DFT results

Compound; Case; Method; Remark; Energy (enthalpy) relative to AbbA BccB stacking [meV per unit cell]; d_int (distance between the layers' facing atomic planes) [Å]
2L InSe (parallel, AbbA BccB → AbbA CaaC midpoint); layers pressed together at 0.5 GPa, registry given from bottom to top, anions as capital letters; DFT (LDA); not checked against measurements; 27.65; 2.939